Calculations on the reaction Ir(acac)3(g) + 9/2 H2(g) → Ir(s) + 3 CH3CHCH2(g) + 3 CH2CO(g) + 3 H2O(g) (acac: acetylacetonate) with ωB97M(2) with measured sublimation enthalpies (remark: the same calculation in ωB97M-V missed its lab check) yield a reaction enthalpy at 298 K of 3.21 eV. Calculations on the reaction Rh(EtCp)(chd)(g) + 13/2 N2H4(g) → Rh(s) + 13 HCN(g) + 15 H2(g) (chd: 1,3-cyclohexadiene) with CCSD(T) with measured sublimation enthalpies yield a reaction enthalpy at 298 K of 9.27 eV. Calculations on the reaction Ru(cymene)(chd)(g) + 5 HCHO(g) → Ru(s) + 8 C2H2(g) + 5 CO(g) + 8 H2(g) (chd: 1,3-cyclohexadiene, cymene: p-cymene) with CCSD(T) with measured sublimation enthalpies yield a reaction enthalpy at 298 K of 17.72 eV. With ωB97M(2) with measured sublimation enthalpies, we obtain for the reaction MoOCl4(g) + 2 HCHO(g) → Mo(s) + CO2(g) + CO(g) + 4 HCl(g) (remark: the same calculation in ωB97M-V missed its lab check) a reaction enthalpy at 298 K of -0.86 eV. With ωB97M(2) with measured sublimation enthalpies and rev-vdW-DF2's formation energy of the solid, we obtain for the reaction Cu(hfac)(vtms)(g) + 7/3 [AlH(CH3)2]3(g) → CuAl2(s) + Al(hfac)(CH3)2(g) + 4 Al(CH3)3(g) + vtms(g) + 7/2 H2(g) (hfac: hexafluoroacetylacetonate, vtms: vinyltrimethylsilane, SiC5H12) (remark: the same calculation in ωB97M-V missed its lab check) a reaction enthalpy at 298 K of 0.71 eV. With ωB97M(2) with measured sublimation enthalpies and rev-vdW-DF2's formation energy of the solid, we obtain for the reaction Ti(N(CH3)2)2Cl2(g) + 3 SiH4(g) → TiSi2(s) + 2 CH3NCH2(g) + SiCl2(g) + 7 H2(g) (remark: the same calculation in ωB97M-V missed its lab check) a reaction enthalpy at 298 K of 3.40 eV. With ωB97M(2) with measured sublimation enthalpies and rev-vdW-DF2's formation energy of the solid, we obtain for the reaction Ni(iPr-dad)2(g) + 2/3 Si3H8(g) → NiSi2(s) + iPr-dad(g) + CH3CHCH2(g) + CH2CCH2(g) + 2 HCN(g) + 14/3 H2(g) (iPr-dad: 1,4-diisopropyl-1,4-diazabutadiene) (remark: the same calculation in ωB97M-V missed its lab check) a reaction enthalpy at 298 K of 3.71 eV. Calculations on the reaction Ru(acac)2(CO)2(g) + 8/3 SiH2I2(g) → RuSi(s) + SiI4(g) + 2 CH3CHO(g) + 4/3 CH3CCH(g) + 2/3 SiI2(g) + 4 CO(g) + 3 H2(g) (acac: acetylacetonate) with ωB97M(2) with measured sublimation enthalpies and rev-vdW-DF2's formation energy of the solid (remark: the same calculation in ωB97M-V missed its lab check) yield a reaction enthalpy at 298 K of 5.88 eV. Calculations on the reaction Pt(acac)2(g) + 3 SiH2Cl2(g) → PtSi(s) + 2 CH3C(O)CHCCH2(g) + 2 SiCl2(g) + H2(g) + 2 HCl(g) + 2 H2O(g) (acac: acetylacetonate) with CCSD(T) with measured sublimation enthalpies and rev-vdW-DF2's formation energy of the solid yield a reaction enthalpy at 298 K of 4.74 eV. With ωB97M-V with measured sublimation enthalpies and rev-vdW-DF2's formation energy of the solid, we obtain for the reaction 13/2 [Al(N(CH3)2)3]2(g) + 12 Ti(CH3)Cl3(g) → Ti3Al(s) + 12 Al(N(CH3)2)2(CH3)(g) + 9 TiCl4(g) + 15/2 HN(CH3)2(g) + 15/2 CH3NCH2(g) (remark: this method missed its lab check) a reaction enthalpy at 298 K of 23.94 eV.